{"formula": "AlLaO", "sg": "P4/nmm, #129", "xc": "DFT (r2SCAN)", "mass density [g/cm³]": 4.36, "signed distance to the hull of all other phases (positive above) [meV/atom]": 235, "atomization energy per atom [eV/atom]": 5.49, "DOS at EF [per eV per atom]": 0.44}
{"formula": "Sc2CoGa2Al10", "sg": "P4/mmm", "case": "(001) surface, no spin", "xc": "DFT (PBEsol)", "specific surface energy [J/m²]": 1.10}
{"formula": "KNbS2", "sg": "R3m, #160", "xc": "DFT (r2SCAN)", "shear elastic modulus [GPa]": 49, "E [GPa]": 122}
{"formula": "HfIn11O24Sn4", "sg": "C2, #5", "xc": "r2SCAN+rVV10", "V/N [Å³ per atom]": 13.3}